compound, case, functional, remark, result
Mg at the coincidence interface of Cu(111) with C-terminated 3C-SiC(-1-1-1), "one solute atom per 0.72 nm², matched at 13:9 surface cells, rotated by 13.9°, SiC strained by -1.4% and -1.4%", PBEsol, "the same calculation in r2SCAN missed its lab check; an idealized interface, with no sites tried inside the SiC; includes a transfer of charge that parted faces wouldn't have", Rice-Wang change in the work of separation per solute atom (negative if embrittling) (solute on the SiC fracture surface) -1.54 eV
Mo at the Σ7 (321)[-111] symmetric tilt grain boundary in fcc Ir, one solute atom per 0.83 nm², RPBE, only its sign in r2SCAN was checked against measurements, Rice-Wang change in the work of separation per solute atom (negative if embrittling) (solute at its most stable site on either fracture surface) -0.23 eV
substitutional Cu on the Al sublattice at the NiAl(110)/N-terminated wurtzite AlN(000-1) coincidence interface, "1 solute per 0.93 nm², 8:11 surface unit cell match, twist angle 12.4°, AlN strain 3.7% and -2.7%", PBEsol, "the same calculation in r2SCAN missed its lab check; an idealized interface, with no sites tried inside the AlN; the conductor would break within itself first", Rice-Wang change in the work of separation per solute atom (negative if embrittling) (solute on the NiAl fracture surface) -0.06 eV
"interfacial Mg in the Mo(110)/Ta-TaN(0001) coincidence interface (Ta-terminated TaN, WC structure type)", "1 solute per 1.05 nm², 15:14 surface unit cell match, twist angle 0.4°, TaN strain 1.4% and -0.7%", PBEsol, "the same calculation in r2SCAN missed its lab check; an idealized interface, with no sites tried inside the TaN", Rice-Wang change in the work of separation per solute atom (negative if embrittling) (solute on the Mo fracture surface) -1.31 eV